Computed values

Q: What does LDA give for Ge substituting for Ga (9-fold site) in CaAg6Ga4 (space group P-6m2) (1 in 12)?
A: The electronic density of states near the Fermi level (within about 0.4 eV) is 0.353 states/eV per atom.

When the (110) surface of InP (F-43m) is measured, the electron affinity is 4.38 eV (single crystal, (110) face, photoelectric threshold minus gap).
Q: What does HSE06 give for an indium monophosphide(110) slab (d_slab = 6.2 Å)?
A: The E_vac − E_CBM is 4.36 eV.

Task: estimate the GAM result for Na2Tl3Br5 (space group C2/m).
Answer: hole effective mass (harmonic mean over directions) 1.141 m_e

Task: estimate the HSE06 result for Ba4Ir2O9 (space group P-3m1).
Answer: calculated VBM–CBM gap 0.00 eV